Computed values

Co₂PdNi₂, (101̄1) thin film, about 9 Å thick (on the ordered crystal's own axes), with Cu for the outermost Pd; DFT-r2SCAN; work function Φ: 4.53 eV
orthorhombic NiSi (Pnma), (001) facet, 11.0 Å film; r2SCAN+rVV10; work function Φ: 4.56 eV; vs measured: NiSi (Pnma): work function = 4.7 eV